DFT results

1. BiSc2SbO8 (space group Immm, no. 71): WC (remark: doubtful: it includes the strain energy of another functional's geometry) ScBiO4–ScSbO4 mixing energy (Cmmm endmembers as reference) 1.215 meV atom⁻¹